Simulation summary

Compound & Symmetry & Theory & Result \\
\hline
Rb2SrPuBr6 & P21/c & r²SCAN+U & average Bader volume of Rb 30.4 Å^3; average Bader volume of Sr 19.6 Å^3; average Bader volume of Pu 25.4 Å^3; average Bader volume of Br 45.5 Å^3 \\
Ba$_5$Ag$_4$In & P4/mmm & r2SCAN & average Bader volume of Ba 30.5 Å^3; average Bader volume of Ag 37.9 Å^3; average Bader volume of In 44.9 Å^3 \\
La$_2$AgInTe$_5$ & Cmc2$_1$ & r²SCAN+rVV10 & average Bader volume of Ag 21.6 Å^3; average Bader volume of La 23.6 Å^3; average Bader volume of In 20.9 Å^3; average Bader volume of Te 38.0 Å^3 \\
YSiBO5 & P3121 & r2SCAN & average Bader volume of Y 12.6 Å^3; average Bader volume of Si 2.8 Å^3; average Bader volume of B 1.1 Å^3; average Bader volume of O 13.4 Å^3 \\
Sc2SbP & P63/mmc & r2SCAN & average Bader volume of Sc 11.4 Å^3; average Bader volume of Sb 35.9 Å^3; average Bader volume of P 29.4 Å^3 \\
Mn$_3$Zn$_{10}$ & Fmm2 & r2SCAN & average Bader volume of Mn 13.0 Å^3; average Bader volume of Zn 14.6 Å^3 \\
NbS$_2$Br$_2$ & P$\bar{1}$ & r²SCAN+rVV10 & average Bader volume of Nb 12.4 Å^3; average Bader volume of S 23.3 Å^3; average Bader volume of Br 31.5 Å^3 \\
BaFe4B4 & P42/n & r2SCAN & average Bader volume of Ba 21.0 Å^3; average Bader volume of Fe 10.8 Å^3; average Bader volume of B 10.3 Å^3 \\